Computed values

aqueous-phase scission of the germanium–silicon bond in GeH2F-SiH3 (a molecular model for SiGe) by the HF2⁻ ion (associative pathway, 3 additional explicit waters, etchant concentration 1 mol/L) was studied in ωB97M-V/SMD//B3LYP-D4 (remark: this method missed its lab check; in ωB97M-V/SMD it lies below a neighboring minimum, so is no barrier from that side), where its TS3 free energy relative to infinitely separated reactants (Ge–F bond-forming step with 2 H transfers, T = 25 °C) equals 145.4 kJ/mol.
interstitial hydrogen in amorphous indium hafnium oxide (In:Hf = 5:1) (avg. over sites) was studied in r²SCAN (remark: a learned potential made the glass; not checked against measurements), where its lowest single-step proton hopping barrier between O atoms, charge state +1 equals 0.66 eV.
C diffusion along the coincidence interface of Mo(110) with Si-terminated 3C-SiC(111) (matched at 6:5 surface cells, rotated by 19.5°, SiC strained by 2.3% and 0.2%) was studied in r²SCAN (remark: this method missed its lab check; an idealized interface), where its substitutional carbon energy relative to the most stable carbon state there equals 0.97 eV and its energy of C in the interstitial position above its ground-state configuration there equals 0.00 eV.
the reaction of B(NH2)2(NHB(NH2)2) with HF in water to yield BF(NH2)2 and B(NH2)3 (1 M undissociated species in pure water, implicit solvent only) was studied in ωB97M-V/SMD//B3LYP-D4 (remark: checked against only a few measurements; the continuum hydrates HF too weakly), where its Gibbs free energy of reaction at 25 °C equals -70.4 kJ/mol and its electronic energy of reaction equals -53.1 kJ/mol.
Within LAK with a full core hole on r²SCAN geometries, an O atom (neighbours Ga at 1.81 Å (which has 4 O), In at 2.15 Å (6 O), In at 2.15 Å (6 O)) in amorphous In-Ga mixed oxide with a molar In-to-Ga ratio of 1:5 (pristine, quenched model 5, 1 eV broadening, energies calibrated against the measured ZnO peak) (remark: not checked against measurements; a learned potential made the glass) is found to have an O K-edge absorption cross section at the 1st of 2 peaks of 1.16 Mb and an O K-edge XAS peak cross-section (peak 2 of 2) of 0.82 Mb.
Within HSE06 ΔSCF, an O atom (bonded to 1 H at 0.97 Å, 2 In at 2.30 to 2.32 Å and 1 Hf at 2.50 Å; bonded to the added H; 0.3 Å into the amorphous HfO2 from the interface) at interstitial H (charge +1; at the interface) in a stack of HfO2/InP(001) stack (In-terminated substrate) (remark: atoms' shifts narrowly missed their lab check; one small model of the interface) is found to have a ΔE_B(O 1s) referenced to the average line position inside the a-HfO2 layer without the defect of 1.66 eV.
Within HSE06 ΔSCF on r²SCAN+rVV10 geometries, a C atom (in C4H11N2Sb; bonded to 2 H and N) of the adsorbed product of the step O-Sb(NMe2)2* + H → O-Sb(NMe2)(NMeCH2)* + H2 (earlier: Sb(NMe2)3 binds at O-H and loses NMe2 as HNMe2) on (101) surface of α-cristobalite SiO2 with a single-silanol density of 4.9 nm⁻² (surface coverage 0.61 nm⁻²) (remark: not checked against measurements; the product may have lower forms; less sure, as electrons probably drifted into a level that the hole pulls down; about the mean of a spin-split line) is found to have a core-level C 1s binding-energy shift (relative to C bonded to 3 H and N in gaseous Sb(NMe2)3) of -0.77 eV.
The band of the antisymmetric N-H stretch of weakly hydrogen-bonded NH2 bonded to Hf and Si (the lower in wavenumber of 2 such; one mode per cell) at the reacting site after the step N-HfCl2(NH2)* + NH3 → N-HfCl(NH2)2* + HCl (earlier: HfCl4 binds at N-H and loses Cl as HCl, then NH3 replaces the grafted group's Cl with NH2, releasing HCl) on β-Si3N4(0001) covered with NH2 (6.0 nm⁻²) and NH (6.0 nm⁻²) (1.5 nm² per periodic cell) was studied in r²SCAN+rVV10 (remark: such values missed their lab check in r2SCAN+rVV10; the product may have lower forms; rough for a hydrogen-bonded group), where its band position with Morse anharmonic correction equals 3361 1/cm.
An In atom (bonded to 6 O at 2.10 to 2.27 Å) in In-Ga-Zn oxide (amorphous, 2:1:2 metal atomic ratio) (quenched structure 5, no defects) was studied in r²SCAN (remark: such values missed their lab check, which had only other elements; a learned potential made the glass), where its ¹¹⁵In NQCC (C_Q) equals 180 MHz and its electric field gradient asymmetry parameter equals 0.72.
Within HISS, tantalum incorporated on the cadmium sublattice (Ta_{Cd}) in CdTe (spin magnetic moments of 0 and 1 μB in charge states +3 and +2, respectively) (remark: such values missed their lab check) is found to have a reorganisation energy λ for q = +3, starting at the q = +2 equilibrium geometry of 0.32 eV, a Huang-Rhys parameter for charge state +3, from the relaxed geometry of charge state +2 of 25, an effective harmonic phonon energy of the q = +3 potential energy curve in the +3/+2 configuration coordinate diagram of 12 meV, a reorganisation energy λ for q = +2, starting at the q = +3 equilibrium geometry of 0.35 eV, a Huang-Rhys parameter for charge state +2, from the relaxed geometry of charge state +3 of 25 and an effective harmonic phonon energy of the q = +2 potential energy curve in the +3/+2 configuration coordinate diagram of 13 meV.
Within r²SCAN molecular dynamics, the recoil ejection of WF2 from the surface of clean W(110) surface after addition of 4.7 F/nm² (kick along the outward normal to the group WF2 as a whole with ligands that it shared with its neighbours, which has 10 W-W and 3 F-W bonds to the surface and whose W lies 1.52 Å below the highest atom, 0.85 nm² cell at 0 K) (remark: not checked against measurements) is found to have an estimated kinetic energy of outward center-of-mass motion of escaped WF2 for a recoil of 11.98 eV of 0.24 eV and an estimated kinetic energy of outward center-of-mass motion of escaped WF2 for a recoil of 18.51 eV of 6.84 eV.
*SiF2 → *SiF + *F over Ir(100) was studied in RPBE//rev-vdW-DF2 (remark: not checked against measurements), where its energy change of the surface reaction, each species adsorbed on its own equals 0.41 eV.
Within HSE06, silicon on the aluminum site near the interface of a-Al2O3 on a-SiO2 (layer: amorphous Al2O3, distance from interface 2: 4.9 Å, bonded atoms: 5 O) (remark: one site in one model; a metastable level; the glass itself may hold the carrier; includes a wider rearrangement of the stack; this method missed its lab check; includes rebonding) is found to have an E − E_V of amorphous Al2O3 for the vertical +2 → +1 transition of 2.40 eV, an energy gained by relaxing the defect in charge state +1 from the geometry of charge state +2 of 2.33 eV and a mass-weighted displacement ΔQ between charge states +2 and +1 of 19.1 amu^½ Å.
Within LAK with a full core hole on r²SCAN geometries, an O atom (neighbours Zn at 1.92 Å (which has 4 O), Zn at 2.01 Å (3 O), Zn at 2.07 Å (4 O), Zn at 2.13 Å (4 O); 2.49 Å from the defect) at an O vacancy (charge 0; the missing O was bonded to 1 In and 3 Zn; nearest metals In at 1.6 Å, Zn at 1.8 Å, Zn at 2.3 Å, Zn at 2.4 Å and Ga at 3.6 Å) in In-Ga-Zn oxide (amorphous, 1:1:2 metal atomic ratio) (broadening of 1 eV, energy axis shifted so the ZnO peak matches experiment) (remark: such values missed their lab check; a learned potential made the glass) is found to have an O K-edge XANES onset energy at σ = 0.25 Mb of 531.81 eV, an O K-edge absorption centroid position in the 528–548 eV window of 538.34 eV, a 1st peak energy in O K-XANES (of 2 peaks) of 533.6 eV and an O K-edge absorption peak energy (2nd of 2 peaks) of 540.7 eV.
Within DD-PBE0 on HSE06 geometries, a carbon–zinc defect pair (C_{O}–Zn_{Al}) in α-Al2O3 (R-3c) (charge -1, spin 1, about C1 symmetry, nucleus: Al with 5 O at 1.87 to 2.01 Å and 1 C at 1.91 Å, 1.91 Å from the atom with the most spin) (remark: the isotropic part lacks core polarization) is found to have a ²⁷Al isotropic hyperfine coupling constant of -26.0 MHz and a ²⁷Al dipolar hyperfine coupling b (A_∥ = a_iso + 2b) of 1.31 MHz.
Within rev-vdW-DF2, the bond-breaking step that turns adsorbed CH2CH into adsorbed CH2C plus hydrogen adatom on Al/Ru-terminated RuAl(110) (remark: not checked against measurements) is found to have an energy change of the surface reaction, each species adsorbed on its own of -0.37 eV.